Calculated properties

## Ce-alloyed polar Pca2₁ Hf₀.₅Zr₀.₅O₂ with Ce on 6.25% of cation sites, -3% biaxially strained (111) film, disorder represented by a single Hf₁₅Zr₁₅Ce₂O₆₄ SQS, concerted polarization flip via Pbcm as the oxygens pass between cations from one side of their plane to the other
r2SCAN+rVV10 results
remark: this method missed its lab check; real films switch at far lower fields
intrinsic coercive field from the path's steepest slope (forward): 15.5 MV/cm
intrinsic coercive field from the path's steepest slope (backward): 13.8 MV/cm

## amorphous InGaZnO4 of low density (4.75 g/cm³), Ga atom (bonded to 4 O; 3.81 Å from the defect) at interstitial H (charge -1; as a hydroxyl; nearest metals Zn at 2.5 Å, In at 2.9 Å, Ga at 3.3 Å, Ga at 3.4 Å and Zn at 3.6 Å)
DFT-r2SCAN results
remark: not checked against measurements; a learned potential made the glass; it may ionize in a larger cell; metals trap two of the electrons, and in HSE06 such forms are almost never as stable as charge +1; without the cell's charged background, about 0.2 eV higher per unit of positive charge; with the core hole its sign may differ
initial-state Ga 1s binding-energy shift (relative to its element's mean in the defect-free film): -0.24 eV
initial-state Ga 1s binding-energy shift (relative to the same atom without the defect): 0.02 eV

## beta-silicon nitride [P6₃/m, No. 176], point defect Vac(N), charge 0, spin 1/2, on the N site with 3 Si at a mean 1.73 Å, about Cs symmetry, nucleus: Si with 3 N at 1.75 to 1.77 Å, 2.99 Å from the atom with the most spin
DFT-HSE06 results
remark: the isotropic part lacks core polarization
isotropic ²⁹Si hyperfine coupling a: -75.8 MHz
axial ²⁹Si hyperfine coupling b (A∥ = a + 2b): -9.70 MHz

## CHCHCH/CoSi₂(111) (Si-terminated)
optB88-vdW//rev-vdW-DF2 results
remark: the same calculation in rev-vdW-DF2 missed its lab check
formation energy (against CH4(g) and H2(g)): 3.22 eV

## the gas-phase ligand exchange ZrF4 + SiH2Cl2 → ZrClF3 + SiH2ClF
transition-state theory with Eckart tunneling on PBE0-D3(BJ)//ωB97X-D3(BJ) results
remark: not checked against measurements
log10 of the rate constant in cm³ molecule⁻¹ s⁻¹ (100 °C, high-pressure limit): -19.3
log10 of the rate constant in cm³ molecule⁻¹ s⁻¹ (200 °C, high-pressure limit): -18.3
log10 of the rate constant in cm³ molecule⁻¹ s⁻¹ (300 °C, high-pressure limit): -17.5
log10 of the rate constant in cm³ molecule⁻¹ s⁻¹ (400 °C, high-pressure limit): -17.0

## single Mo atom on a pristine 2D GaS sheet, one monolayer thick and freestanding, at the relaxed adatom position
r2SCAN+rVV10 results
Bader charge of Mo: 0.36 e
Hirshfeld moment of Mo: 5.09 μB
net spin moment: 6 μB
shortest Mo-S distance: 2.85 Å

## gallium nitride, nearest-neighbor Vac(Ga)–Mn(Ga) pair, spin-polarized, total moment 1 μB at charge state +2 and 2 μB at charge state +1
DD-r2SCAN results
remark: the spin is unsure; may be a broken-symmetry spin state; such values missed their lab check
vertical emission energy if radiative (electron capture at charge +2): 2.18 eV
vertical photoionization energy (electron release from charge +1): 3.51 eV
vertical emission energy if radiative (hole capture at charge +1): 0.18 eV
vertical photoionization energy (hole release from charge +2): 1.51 eV

## SiHCl₃ surface species on tetragonal MoSi₂(110) with Mo and Si in the outermost layer
detailed balance with unit sticking on RPBE//rev-vdW-DF2 results
remark: the same calculation in rev-vdW-DF2 missed its lab check on binding energies
log10 of the desorption rate constant in s⁻¹ (200 °C): 9.8
log10 of the desorption rate constant in s⁻¹ (300 °C): 10.9
log10 of the desorption rate constant in s⁻¹ (400 °C): 11.7

## amorphous SiO2 with 4.1 OH per nm², reaction O-H* + GeCl4 → O-GeCl3* + HCl, 1.45 nm² cell
r2SCAN+rVV10 results
remark: one patch of a glass that a learned potential made; the slab has a lower form
H-Cl distance at the transition state (a bond that the reaction forms): 2.06 Å
Ge-O distance at the transition state (a bond that the reaction forms): 1.89 Å
H-O distance at the transition state (a bond that the reaction forms): 1.28 Å
O-H distance at the transition state (a bond that the reaction breaks, shorter of two): 0.99 Å
O-H distance at the transition state (a bond that the reaction breaks, longer of two): 1.12 Å
Ge-Cl distance at the transition state (a bond that the reaction breaks): 2.64 Å

## BC* → B* + C* on the Ir(111) surface
harmonic transition-state theory on optB88-vdW//rev-vdW-DF2 results
remark: the same calculation in rev-vdW-DF2 missed its lab check on barriers
log10 of the forward rate constant in s⁻¹ (200 °C): 3.0
log10 of the forward rate constant in s⁻¹ (300 °C): 4.8
log10 of the forward rate constant in s⁻¹ (400 °C): 6.0
log10 of the backward rate constant in s⁻¹ (300 °C, per site at unit coverages): 1.8

## polar orthorhombic zirconia, point defect Ga(Zr)
DFT-HSE06 results
remark: the host's gap may be too narrow; not checked against measurements
transition level above valence band (+1/-1): 1.27 eV
transition level below conduction band (+1/-1): 4.26 eV

## H-covered Al(111) (0.9 H atoms per nm² on the terrace), etch step *AlH + *H → AlH2(g) (the Al is an adatom, and takes H from the terrace), 1.10 nm² surface cell
rev-vdW-DF2//r2SCAN+rVV10 results
remark: not checked against measurements; the open-shell product is less sure
desorption energy of the gaseous product: 2.32 eV

## aqueous-phase hydrolysis of the Sn-O linkage by H₃O⁺ in the Sn(OH)₃-OSn(OH)₃ cluster representing SnO₂, 1 further explicit water, etchant at 1 mol/L, hydrolysis
ωB97M-V/SMD//B3LYP-D4 results
remark: this method missed its lab check; the change with temperature is unreliable; the metal has fewer neighbors than in many solids, so may react far more easily than its film; the metal may hold too few waters; with so few waters the separated reactants lie too high, so the etchant seems too reactive; ωB97M-V's barriers on metals are below measured ones; forms with a further bridge, which can be much lower, were left out
Gibbs energy barrier at 80 °C (largest rise from the reactants or any minimum reached first): 35.1 kJ/mol
log10 of the Eyring rate per bond in s⁻¹ (80 °C, 1 mol/L of etchant): 7.7
Gibbs energy barrier at 160 °C (largest rise from the reactants or any minimum reached first): 35.7 kJ/mol
log10 of the Eyring rate per bond in s⁻¹ (160 °C, 1 mol/L of etchant): 8.7

## monoclinic (P21/c) ZrO2 with Ge on 6.25% of the cation sites, clamped to the polar phase's (111) plane at +2% biaxial strain, in its own lowest orientation, one quasi-random Zr30Ge2O64 cell
r2SCAN+rVV10 results
effective coordination number of Ge: 5.7
mean bond length of Ge: 1.936 Å
effective coordination number of Zr: 6.6
mean bond length of Zr: 2.136 Å
effective coordination number of O: 3.3
mean bond length of O: 2.117 Å

## step RuH₂* + H* → RuH* + H₂* on the Ru/Si-terminated (110) facet of RuSi in the CsCl structure
rev-vdW-DF2 results
remark: this method missed its lab check; the path may rise further; only an estimate, as no saddle converged
activation barrier from the separately adsorbed reactants: 0.60 eV

## Cu(111) slab with an adatom, reaction Cu(hfac)* → Cu(hfac)(g) at the added Cu atom (originally bonded to 3 Cu), 1.37 nm² surface cell
RPBE//r2SCAN+rVV10 results
remark: not checked against measurements
desorption energy of the etch product: 1.14 eV

## an SnS-type monolayer of GeS, at -2% strain along the zigzag axis with the other axis held, relaxed from a polar start
DFT-r2SCAN results
remark: not checked against measurements
2D stress along the armchair axis (positive if tensile): -0.34 N/m
2D stress along the zigzag axis (positive if tensile): -1.13 N/m

## the gas-phase dissociative ionization e⁻ + Ni(OH)2 → Ni(OH) + OH⁺ + 2 e⁻
r2SCAN-D4//ωB97X-D3(BJ) results
remark: not checked against measurements
thermochemical threshold energy at 0 K: 17.22 eV

## interstitial F at the coincidence interface of B20 CoSi(001) with Ta-terminated WC-type TaN(0001), one solute atom per 1.54 nm², matched at 8:21 surface cells, rotated by 0°, TaN strained by -0.5% and -1.5%
DFT-r2SCAN results
remark: not checked against measurements; an idealized interface, with no sites tried inside the TaN; may not be fully relaxed; the host has moments that may be an artifact; the interface was relaxed in a higher electronic state; the conductor would break within itself first
free-surface segregation energy from an interstitial site in bulk CoSi (negative if bound) (solute on the TaN fracture surface): -7.69 eV

## TaBr₄(ads) on nitrogen-terminated ε-TaN(101̄1)
RPBE//rev-vdW-DF2 results
remark: the same calculation in rev-vdW-DF2 missed its lab check; some starts fell apart, so it may be short-lived
adsorption energy (negative if bound): -3.45 eV
formation energy (against Ta(s), HBr(g) and H2(g)): -5.90 eV

## pair of neutral Ne and Pb atoms in vacuum, lowest state found, head-on (180° c.m. scattering), c.m. energies
scalar-relativistic MP2 results
remark: not checked against measurements
distance of closest approach (at 300 eV): 0.770 Å
distance of closest approach (at 1000 eV): 0.540 Å
distance of closest approach (at 3000 eV): 0.3689 Å

## N(CH₃)₂ adsorbed on silicon-terminated C54-TiSi₂(111) after deposition of 8.8 at./nm² of silicon, surface cell area 1.82 nm²
rev-vdW-DF2 results
remark: the surface itself rearranges; the search may have missed a lower arrangement of the layer
shortest bond from adsorbate N to surface Si: 1.92 Å
C-H bond length within the adsorbate: 1.10 Å
C-N bond length within the adsorbate: 1.48 Å

## Cl on O's site in amorphous In-Zn oxide (In:Zn = 1:5), at an O site originally bonded to Zn at 1.96 Å, Zn at 1.98 Å, Zn at 2.00 Å, In at 2.23 Å
DD-PBE0 results
remark: a learned potential made the glass; not checked against measurements; one site in one model; includes a lasting rearrangement of the glass
transition level below conduction band (+1/-1): -1.28 eV

## gas-phase dissociative ionization e⁻ + SbMe2(SMe) → SbMe(SMe) + CH3⁺ + 2 e⁻
PBE0-D3(BJ)//ωB97X-D3(BJ) results
remark: not checked against measurements
thermochemical threshold energy at 0 K: 12.34 eV